Calculated properties

Ni(CH3N(CH3)CH2C(CH3)O)(dmap) adsorbed on Si-terminated NiSi2(111), dmap: 1-dimethylamino-2-propoxide / rev-vdW-DF2 / net adsorbate charge (Bader partitioning of the electron density) -1.47 e / ΔΦ upon adsorption (1 adsorbate per 1.54 nm²) -1.23 eV / highest harmonic vibrational frequency of the adsorbate 3082 cm⁻¹
hydroxylated monoclinic HfO2(-111), with 2.3 terminal OH and 2.3 bridging OH per nm², Hf atom (in C6H18HfN3; bonded to 3 N, and to 2 O of the surface) of the adsorbed product of the step O-H* + HfCp(NMe2)3 → O-Hf(NMe2)3* + CpH, coverage 0.76 per nm² / HSE06 ΔSCF on r2SCAN+rVV10 geometries (remark: its lab check passed, but had no case like this; the product may have lower forms; less sure for a transition metal in a compound) / Hf 4f7/2 binding energy shift relative to the substrate peak -0.71 eV
dissociation of adsorbed NH into adsorbed H and N on Ni/Si-terminated NiSi(111) / rev-vdW-DF2 (remark: this method missed its lab check) / energy barrier for the surface reaction from the adsorbed initial state 1.48 eV
bare W(110) slab, reaction HfCl4 → HfCl3* + Cl* at a full inhibitor layer of C6H6 (bound by C6H6 → C6H5* + ½ H2; 2.7 per nm²), 1.48 nm² cell / r2SCAN+rVV10 (remark: not checked against measurements) / energy of the adsorbed products relative to the separated reactants -0.57 eV